First-principles data

the gas-phase ligand exchange SnCl4 + Ga(CH3)3 → Sn(CH3)Cl3 + Ga(CH3)2Cl | CCSD(T)//ωB97X-D3(BJ) (remark: not checked against measurements) | ΔHr(T = 298 K) -82.1 kJ mol⁻¹
the gas-phase protolysis ReF6 + N2H4 → Re(NH2NH)F5 + HF | r2SCAN-D4//ωB97X-D3(BJ) (remark: the same calculation in ωB97M-V missed its lab check on transition metals' reaction enthalpies; spin-contaminated; strong spin-orbit coupling is left out) | ΔHr(T = 298 K) -79.3 kJ mol⁻¹
the gas-phase protolysis RuClF(CO)3 + HF → RuF2(CO)3 + HCl | PW6B95-D3(BJ)//ωB97X-D3(BJ) (remark: the same calculation in ωB97M-V missed its lab check on transition metals' reaction enthalpies) | ΔHr(T = 298 K) 54.3 kJ mol⁻¹
gas-phase reaction MoF5 + H2O2 → Mo(OOH)F4 + HF | r2SCAN-D4//ωB97X-D3(BJ) (remark: the same calculation in ωB97M-V missed its lab check on transition metals' reaction enthalpies) | ΔHr(T = 298 K) -18.7 kJ mol⁻¹